rev-vdW-DF2 gives the reaction CH3OH* + F* → CH3O* + HF* on Mo(111) (remark: this method missed its lab check; a lower minimum lies just before the saddle) an energy barrier measured from the isolated adsorbed reactants of 0.40 eV.
RPBE//rev-vdW-DF2 predicts that the reaction of adsorbed cyclo[C(CCH$_{3}$)CHCH(O)CHCH] with adsorbed O to adsorbed cyclo[C(CCH$_{2}$)CHCH(O)CHCH] and OH on Ru(10-11) has an energy barrier measured from the isolated adsorbed reactants of 1.51 eV.